Computed values

Ta2NbW2C5 (space group #12), under uniaxial strain of +1.5% in the [001] direction, other dimensions fixed by GGA-PBEsol → average DOS within approximately ±0.2 eV of the Fermi level 0.402 states/eV per atom, elastic strain energy 3.733 meV atom⁻¹, uniaxial tensile stress (negative in compression) 8.237 GPa
WO2 (space group #205) by PET-OMat-S (machine-learned potential) → incompressibility 262 GPa
Si2GeO6 (space group C222) by r2SCAN meta-GGA → lattice parameter along the a axis 5.120 angstrom, unit-cell parameter b 9.025 angstrom, c 5.658 angstrom, density 2.856 g/cc, ⟨dNN⟩ 1.623 angstrom, shortest center-to-vertex distance in the Si coordination polyhedron 1.607 angstrom
Si6GeC5 (space group P31m), -3% uniaxial strain along [11-20] by r2SCAN meta-GGA (remark: doubtful) → elastic strain energy 13.80 meV atom⁻¹